Simulation summary

Compound, Functional, Remark, Energy barrier measured from the isolated adsorbed reactants [eV]
reaction CH3NCH2* + O* → CH3NCH* + OH* on the Mo(110) surface, rev-vdW-DF2, "this method missed its lab check; a lower path, on which other bonds change too, may exist", 1.51
conversion of surface-bound RuOF4 and AlH3 into surface-bound AlH3F and RuOF3 on Ru(0001), optB88-vdW//rev-vdW-DF2, the same calculation in rev-vdW-DF2 missed its lab check, 0.15